Computed values

| Compound | System | Method | Remark | Result |
|---|---|---|---|---|
| gaseous Mo(acac) | name: (acetylacetonato)molybdenum | ωB97M-V//ωB97X-D3(BJ) | not checked against measurements; a ground state's spin is unsure | vertical ionisation energy (VIE) 5.70 eV; first adiabatic ionization energy 5.31 eV |
| gaseous SiCpF2 | name: (cyclopentadienyl)difluorosilicon | ωB97M-V//ωB97X-D3(BJ) | not checked against measurements | vertical ionisation energy (VIE) 8.66 eV; adiabatic ionization energy (rearranged cation) 6.55 eV; vertical electron affinity (VEA) 1.32 eV; EA (adiabatic, to the rearranged anion) 2.36 eV; anion VDE (rearranged anion structure) 3.07 eV |
| gaseous WCl | name: tungsten monochloride | CCSD(T)//ωB97X-D3(BJ) | not checked against measurements; includes a large, rough spin-orbit shift | vertical ionisation energy (VIE) 8.07 eV; first adiabatic ionization energy 7.91 eV; vertical electron affinity (VEA) 1.62 eV; EA (adiabatic) 1.67 eV; anion vertical detachment energy 1.73 eV |
| gaseous HfCl3(NCO) | name: trichloro(isocyanato)hafnium | B2GP-PLYP-D3(BJ)//ωB97X-D3(BJ) | not checked against measurements | vertical ionisation energy (VIE) 11.61 eV; first adiabatic ionization energy 11.19 eV; vertical electron affinity (VEA) 0.45 eV; EA (adiabatic) 1.11 eV; anion vertical detachment energy 2.33 eV |
| gaseous MoMe(CO) | name: carbonyl(methyl)molybdenum | r2SCAN-D4//ωB97X-D3(BJ) | not checked against measurements | vertical ionisation energy (VIE) 7.85 eV; first adiabatic ionization energy 6.95 eV |
| gaseous SbH2(NEtMe) | name: (ethylmethylamido)dihydridoantimony | r2SCAN-D4//ωB97X-D3(BJ) | not checked against measurements | vertical ionisation energy (VIE) 7.90 eV |
| gaseous IrHCl2 | name: dichlorohydridoiridium | PBE0-D3(BJ)//ωB97X-D3(BJ) | not checked against measurements | vertical ionisation energy (VIE) 9.59 eV; first adiabatic ionization energy 9.54 eV; vertical electron affinity (VEA) 2.69 eV; EA (adiabatic) 2.82 eV; anion vertical detachment energy 3.00 eV |
| gaseous MoHF | name: fluorohydridomolybdenum | B2GP-PLYP-D3(BJ)//ωB97X-D3(BJ) | not checked against measurements | vertical ionisation energy (VIE) 8.60 eV; first adiabatic ionization energy 8.52 eV; EA (adiabatic) 1.22 eV; anion vertical detachment energy 2.10 eV |
| gaseous GeCl3(NC4H8) | name: trichloro(pyrrolidino)germane | B2GP-PLYP-D3(BJ)//ωB97X-D3(BJ) | not checked against measurements | vertical ionisation energy (VIE) 9.08 eV; first adiabatic ionization energy 8.19 eV; EA (adiabatic) 1.33 eV; anion vertical detachment energy 3.05 eV |
| gaseous P(SH) | name: (sulfanyl)phosphorus | CCSD(T)//ωB97X-D3(BJ) | not checked against measurements; a ground state's spin is unsure | vertical ionisation energy (VIE) 8.37 eV; first adiabatic ionization energy 8.27 eV; vertical electron affinity (VEA) 1.23 eV; EA (adiabatic) 1.32 eV |
| gaseous LaBr3 | name: lanthanum tribromide | CCSD(T)//ωB97X-D3(BJ) | - | vertical ionisation energy (VIE) 10.52 eV |
| gaseous AsH(OH) | name: hydrido(hydroxo)arsenic | ωB97M-V//ωB97X-D3(BJ) | not checked against measurements | vertical ionisation energy (VIE) 8.37 eV; first adiabatic ionization energy 8.26 eV; vertical electron affinity (VEA) 0.61 eV; EA (adiabatic) 0.93 eV; anion vertical detachment energy 1.16 eV |